Calculated properties

Al4PSbAs2 in Pm by PBE+D3(BJ) (remark: doubtful) → electron effective mass 0.28 m_0